Within DFT (PBEsol), the Li2PdAl (110) surface (#216) (4.3 Å thick film) is found to have a computed VBM–CBM gap of 0.00 eV.
In experiments on bulk AlAs (zinc blende, F-43m), the band gap is 2.2 eV (300 K). the wurtzite aluminium arsenide (11-20) surface (6.0 Å thick film) was studied in PBE+D3(BJ)-ATM, where its computed VBM–CBM gap equals 0.98 eV.